Calculated properties

| crystal | system | method | remark | O 1s BE shift (initial state only) vs. mean O BE of the defect-free film [eV] | initial-state ΔBE(O 1s) vs. the same atom without the defect [eV] |
|---|---|---|---|---|---|
| InGaZnO₄ (amorphous, low density, 4.75 g/cm³) | O atom (bonded to 1 In and 2 Zn; 2.24 Å from the defect) at interstitial H (charge -1; as a hydroxyl; nearest metals Ga at 2.3 Å, Zn at 2.4 Å, In at 2.6 Å, Zn at 2.9 Å and In at 3.0 Å) | r2SCAN | not checked against measurements; a learned potential made the glass; metals trap two of the electrons, and in HSE06 such forms are almost never as stable as charge +1; without the cell's charged background, about 0.2 eV higher per unit of positive charge; with the core hole its sign may differ | -0.39 | -0.40 |